According to r²SCAN, B substituting for Si at the metastable form of the coincidence interface of Si-terminated NiSi2(111) with O-terminated α-quartz SiO2(0001) (interfacial solute density of one atom per 0.88 nm², 7:4 surface cells in coincidence at 19.1°, SiO₂ side strained by 2.4% and 2.4%) (remark: not checked against measurements; an idealized interface, with no sites tried inside the SiO2; the partner has distorted; the clean interface may be only metastable) has a ΔE_seg for the lowest-energy segregation site, bulk NiSi₂ substitutional reference (negative = attractive) of -1.05 eV.
According to HSE06 ΔSCF, an O atom (bonded to 4 Hf at 2.03 to 2.69 Å; 4.5 Å from the defect's centre; 5.3 Å into the amorphous HfO2 from the interface) at interstitial H (charge -1; 2.9 Å into the amorphous HfO2 from the interface) in a stack of amorphous HfO2 on amorphous SiO2 (remark: atoms' shifts narrowly missed their lab check; one small model of the interface; includes a wider rearrangement of the stack) has an O 1s CLS vs. the same atom with the defect absent of -0.60 eV.
At the HISS level, F occupying the oxygen site in underdense a-InGaZnO₄ (ρ = 5.53 g cm⁻³) (where the host O had bonds of 1.83, 1.98, 2.16 and 2.49 Å to Ga, Zn, In and Zn, respectively) (remark: a learned potential made the glass; not checked against measurements; one site in one model) shows a Fermi level, counted upwards from the conduction band minimum, at which the ion takes two electrons and parts into a neutral O vacancy and a distant ion (charge +1) of 0.36 eV.
At the r2SCAN+rVV10 level, a 4-atom Mn cluster on TiN(111), with a full layer of O in the places of the next N (lowest heaped or upright form) (remark: an idealized termination) shows a d_min(Mn-Mn) in the cluster of 2.68 Å, a shortest distance to a surface O atom of 2.06 Å, a Q_Bader of the cluster of 2.91 e, a ms of the cluster (Hirshfeld, net) of 10.7 μB and a cluster–support adhesion energy, E_adh (gas-phase cluster fixed in the adsorbed geometry as reference, positive for binding) of 6.74 eV.
At the PBE0-D3(BJ) on r2SCAN+rVV10 geometries level, the reaction Si-Si + H2S → Si-SH + H-Si of one molecule with one Si-Si bond in a-Si:H with 10 at.% H (H₁₂Si₁₀₈ model) (one typical site, d(Si–Si) = 2.36 Å, attacked Si bound to 4 Si, leaving Si to 4 Si, ∠(attacked–leaving–neighbor) = 88°, 102°, 111°) (remark: barely checked against measurements; a learned potential made the glass; other bonds change too; probably about 0.2 eV too low, to judge by coupled cluster on molecules; includes the molecule's move from another atom, where it may react more easily) shows an activation energy relative to the molecule's lowest-energy state next to the bond of 0.55 eV.
At the ωB97M-V//r2SCAN+rVV10 level, the ligand transfer O* + TaF5 → O-TaF4* + F*, which hands F to a top Si atom (originally bonded to 4 O) on amorphous SiO₂ with 1.4 free OH per nm² (surface area of 1.45 nm² per cell) (remark: not checked against measurements; one patch of a glass that a learned potential made; other bonds change too; the site is in a strained three-membered ring; the surface is metastable, as it has a lower form) shows a ΔE_rxn (separated reactants → product) of -2.26 eV.
At the r2SCAN on r2SCAN+rVV10 geometries level, an F atom (in C4F6; bonded to C; one of 6 alike) of reacted hexafluorobutadiene (turned into C4H4F6N2 (with H4N2 from the slab, on Si)) on dimerized Si(100) (2×1) fully covered by NH₂/H pairs, one per dimer, with the NH₂ groups in line along one side of the row (0.85 nm⁻² coverage) (remark: other products may be lower) shows a ground-state Bader charge of F of -0.66 e, a Bader charge on core-ionised F, counting the hole's positive charge of 0.05 e, a screening electrons gained by the adsorbate with the core hole (Bader count, which overstates charge transfer) of 0.40 and a spread of the F 1s initial-state shifts across like atoms (highest minus lowest) of 0.67 eV.
According to r2SCAN on r2SCAN+rVV10 geometries, an O atom (bonded to C; O-C 1.14 Å; one of 2 alike) of intact adsorbed Co2(CO)8 on bare Cu(111) surface (1.14 nm⁻² coverage) (remark: at best metastable, as a reacted form is lower) has a ground-state Bader charge of O of -1.11 e.
According to r2SCAN with a full core hole, an O atom (neighbours Zn at 1.89 Å (which has 4 O), In at 2.01 Å (5 O), In at 2.12 Å (6 O)) in amorphous In-Ga-Zn oxide (In:Ga:Zn = 1:4:1) (defect-free, quenched sample 5, 1 eV broadening, energy scale calibrated to ZnO's measured peak) (remark: such values missed their lab check; a learned potential made the glass) has an O K-edge XANES onset energy at σ = 0.25 Mb of 531.39 eV, an O K-edge absorption centroid position in the 528–548 eV window of 538.45 eV, an O K-edge XAS peak position (1st of 4 peaks) of 533.4 eV, an energy position of oxygen K-edge XANES peak 2 of 4 of 537.0 eV, a position of the 3rd of 4 oxygen K-edge X-ray absorption peaks of 541.3 eV and an energy of the 4th of 4 peaks in the oxygen K-edge X-ray absorption spectrum of 547.0 eV.
At the DD-PBE0 on HSE06 geometries level, a pair made of a substitutional gallium impurity at the silicon site and a substitutional boron impurity at the carbon site in 4H-SiC (4H polytype, charge -1, spin 1/2, on the hexagonal site of Si and the quasi-cubic site of C, about Cs symmetry, nucleus: Si with 3 C at 1.89 to 1.90 Å and 1 B at 1.91 Å, 1.91 Å from the atom with the most spin, mean of 2 alike) (remark: the isotropic part lacks core polarization) shows an isotropic hyperfine interaction with the ²⁹Si nucleus of 16.2 MHz and an axial component b of the ²⁹Si hyperfine tensor (A∥ = a + 2b) of -2.22 MHz.
According to r2SCAN+rVV10, the etch step HBr(g) → Br (on 1 Y) + H (on 1 O) (HBr splitting its H-Br bond, starting over Y and O) on fluorinated bixbyite Y₂O₃(111) with 9.3 F/nm² (surface area of 1.94 nm² per cell) (remark: not checked against measurements; the surface has many forms, and lower ones may exist) has a ΔE_rxn (separated reactants → product) of -1.79 eV.
At the r²SCAN level, an O atom (bonded to 2 Ga and 2 Zn; to 2 Ga and 1 Zn without the defect; 2.26 Å from the defect) at an O vacancy with one H 3.0 Å away (charge -1; as H on metal; the missing O was bonded to 2 Ga and 1 Zn; the metals nearest to the vacant site are Zn at 1.8 Å, In at 2.0 Å, In at 2.5 Å, Ga at 3.3 Å and Ga at 3.5 Å) in amorphous oxide with a metal composition of In:Ga:Zn = 2:3:1 (remark: not checked against measurements; a learned potential made the glass; metals trap two of the electrons, and in HSE06 such forms are almost never as stable as charge +1; includes a lasting rearrangement of the glass; without the cell's charged background, about 0.2 eV higher per unit of positive charge; with the core hole its sign may differ) shows an initial-state O 1s binding energy relative to the average for oxygen in the defect-free film of 0.59 eV and a defect-induced initial-state shift in the O 1s binding energy of the same atom of 0.40 eV.
At the TASK on r2SCAN+rVV10 geometries level, oxygen-doped 2H-WSe₂ (P63/mmc) at a doping concentration of 2.0×10²¹ cm⁻³ (6.25% of Se sites) (layered bulk crystal, periodic neutral dopants, pristine r2SCAN+rVV10 cell, no SOC) (remark: not checked against measurements) shows a valence band edge shift due to doping (lowest split component) of -0.631 eV, a spectral weight carried by the lowest component of the split valence band maximum of 10 %, a shift caused by doping in the second lowest of the levels split from the top of the valence band of 0.182 eV and a Bloch spectral weight of the second level of the split VBM in order of increasing energy of 84 %.
At the PBE0-D3(BJ)//ωB97X-D3(BJ) level, the gas-phase silylation Ni(Me-amd)2 + Si2H6 → Ni(Me-amd)(SiH3) + SiH3N(C(CH3)(NCH3))(CH3) (Me-amd: N,N'-dimethylacetamidinate) (remark: not checked against measurements; spin-contaminated; a far lower saddle may exist) shows a TS enthalpy at 298 K relative to separated reactants (singlet pathway, step 1 of 2) of 52.4 kJ mol⁻¹.
At the r²SCAN level, a pair made of a substitutional tantalum impurity at the hafnium site and a substitutional scandium impurity at the hafnium site in monoclinic HfO₂ (most stable geometry for each charge state) (remark: not checked against measurements) shows a lowest eigenvalue of the elastic dipole tensor in charge state 0 (positive for lattice expansion) of -6.3 eV, a second-largest principal component of the elastic dipole tensor for charge state 0 (positive if the defect expands the lattice) of -4.4 eV and a largest principal value of the elastic dipole tensor in charge state 0 (positive for lattice expansion) of -4.0 eV.
According to harmonic transition-state theory on optB88-vdW//rev-vdW-DF2, the reaction ZrCl2* + H* → ZrCl* + HCl* on Al-terminated D023-ZrAl3(110) (remark: the same calculation in rev-vdW-DF2 missed its lab check on barriers; a lower minimum lies just before the saddle) has a lg(kf/s⁻¹) at 200 °C, site-normalised, unit coverages of -7.9, a lg(kf/s⁻¹) at 300 °C, site-normalised, unit coverages of -4.1 and a lg(kf/s⁻¹) at 400 °C, site-normalised, unit coverages of -1.4.
At the HSE level, a pair made of a substitutional lithium impurity at the aluminum site and a substitutional gallium impurity at the aluminum site in wurtzite AlN (P6₃mc) (charge 0, spin 1, about Cs symmetry, nucleus: Al with 4 N at 1.86 to 1.89 Å, 1.89 Å from the atom with the most spin, mean of 2 alike) shows a spin density integrated over the atom's Voronoi cell of -0.002 electrons, a s contribution to the site's PAW-sphere spin magnetisation of -0.003 electrons, a p contribution to the site's PAW-sphere spin magnetisation of -0.005 electrons and a d-projected spin magnetization within the atom's PAW sphere of 0.004 electrons.
At the GGA-PBEsol level, B segregant at the coincidence interface between Mo(110) and β-Si₃N₄(0001) (interfacial solute density of one atom per 1.05 nm², 15:2 surface cells in coincidence at 19.5°, Si₃N₄ side strained by 3.6% and 1.5%) (remark: not checked against measurements; an idealized interface, with no sites tried inside the Si3N4) shows an energy change on moving the solute from an interstitial site in bulk Mo to the most stable segregation site of -2.06 eV.
At the r²SCAN level, diffusion of the interstitial O along the Σ5 (210)[001] symmetric tilt grain boundary in fluorite NiSi2 (remark: not checked against measurements; some host atoms leave their sites in the lowest form) shows an activation energy for migration along [001] of 1.81 eV, an activation energy for migration along [12̄0] of 1.81 eV, a migration barrier along the easiest direction, referenced to bulk of 0.85 eV and a migration barrier in the easiest direction minus the bulk's, plus the segregation energy of -1.21 eV.
According to r²SCAN, one H atom captured in an O vacancy in a-InGaSnO_x (In:Ga:Sn = 1:1:1) (per-site values, averaged) (remark: a learned potential made the glass; not checked against measurements) has a reaction energy (eV/H) for vacancy filling from gaseous H₂, empty q = 0, filled q = +1, Fermi level pinned at the CBM, negative = favorable of -0.50 eV and a reaction energy (eV/H) for vacancy filling from gaseous H₂, empty q = +2, filled q = +1, Fermi level pinned at the CBM, negative = favorable of 0.05 eV.
According to PBEsol on r2SCAN geometries, vacancy-mediated migration of titanium in RuSi (Pm3̄m) (substitutional on the Ru site, paired with V_Ru) (remark: not checked against measurements) has a vacancy–solute binding energy, positive for attraction of 0.12 eV.
According to HSE, In-on-P substitution close to the interface of a pseudomorphic In₀.₅Ga₀.₅As layer on InP(001) (2.1 Å into the InP from interface 1, site bonded to 4 In) (remark: one site in one model; one charge is only metastable; this method missed its lab check) has an E(-1/-2) − EV, with EV of InP of 1.35 eV and a trap level (-1/-2) below EC of InP of -0.03 eV.
At the LDA + Kubo-Greenwood on PBEsol geometries level, randomly placed Ti atoms on W sites in W (Im3̄m) (6.0 defects per 100 lattice sites, static lattice, directionally averaged) (remark: the extrapolation to zero broadening is over 20% unsure; spin-orbit coupling, which is left out, would probably raise it) shows a ρ_res of 6.0 μΩ-cm and a ρ_res/c (c = defect concentration) of 1.0 μΩ cm per % of sites.
According to harmonic transition-state theory on r2SCAN+rVV10//rev-vdW-DF2, the reaction Ir(MeCp)(cod)* → Ir(cyclo[CCH2CH2CHCHCH2CH2CH])(MeCp)* + H* on Ir(111) precovered with 5.0 O per nm² (1.61 nm² cell, cod: 1,5-cyclooctadiene) (remark: the same calculation in rev-vdW-DF2 missed its lab check on clean surfaces' barriers; any barrier to entering the layer is left out) has a log10 of the reactive sticking probability at 300 °C, assuming no blocking by the layer of 0.0.